iPrOH adsorbed on amorphous SiO2 with 2.1 OSiMe3 and 2.1 OH per nm² (coverage 0.69 per nm², intact) was studied in ωB97M-V//r2SCAN+rVV10 (remark: not checked against measurements; distant slab atoms move, so it may depend on the cell's size; one small patch, and a learned potential made the glass; the surface is metastable, as it has a lower form), where its E_ads (negative for stable adsorption) equals -0.88 eV.